Computed values

With SevenNet-0 (machine-learned potential), we obtain for Ta4WCr (P4/mmm, no. 123) a V/N of 16.8 Å³ per atom.